Simulation summary

When randomly placed Zr atoms on Mo sites in Mo (space group Im-3m) (12.0 per 100 lattice sites, atoms at rest, averaged over directions) is calculated with PBEsol + Kubo-Greenwood, the residual resistivity is 11.3 μΩ cm and the residual resistivity per defect concentration is 0.94 μΩ cm per % of sites.
We ran r2SCAN+rVV10 on a 6-atom Re cluster on bare β-Si3N4(0001) (lowest flat-lying form) (remark: the surface is metastable, as it has a lower form) and found that its shortest Re-Re distance within the cluster is 2.26 Å, its shortest distance to a surface N atom is 1.94 Å, its net Bader charge on the cluster is 1.84 e, its net Hirshfeld spin moment on the cluster is 3.1 μB and its adhesion energy against the free cluster frozen in this shape (positive if bound) is 18.71 eV.
We ran rev-vdW-DF2//r2SCAN+rVV10 on the reaction HCl(g) → Cl(surface) + 1/2 H2(g) on Cl-adsorbed Pd(100) (θ = 6.6 Cl/nm², initially adsorbate-free surface) (1.21 nm² cell) (remark: r2SCAN+rVV10 missed its lab check; its electronic state is in doubt; r2SCAN+rVV10's magnetism here may be an artefact) and found that its mean reaction energy (from zero up to this coverage) is -0.89 eV.
We ran optB88-vdW//rev-vdW-DF2 on the reaction Ru(cymene)(chd)* → Ru(cyclo[C(CH(CH3)2)CHCHC(CH2)CHCH])(chd)* + H* on Ru(0001) precovered with 5.7 CO per nm² (1.59 nm² cell, chd: 1,3-cyclohexadiene, cymene: p-cymene) (remark: the same calculation in rev-vdW-DF2 missed its lab check on clean surfaces' barriers) and found that its activation barrier from the adsorbed reactant is 0.66 eV and its energy of the transition state less that on the clean surface, both relative to the gas is -0.06 eV.